Calculated properties

## Ag$_5$In$_3$ (Cmmm)
DFT-r2SCAN results
V/N: 19.2 Å^3/atom

## LaIr$_4$Se$_8$ (R-3m)
DFT-r2SCAN results
V/N: 23.7 Å^3/atom

## PdCu$_5$Si$_2$ (Immm)
DFT-r2SCAN results
V/N: 12.2 Å^3/atom

## V$_{14}$Al (P4$_2$/mnm)
DFT-r2SCAN results
V/N: 13.7 Å^3/atom